formula	space group	functional	mean distance from the O site to its first shell of neighbours [Å]
potassium indium diphosphate (KInP2O7)	#5	PBEsol	1.557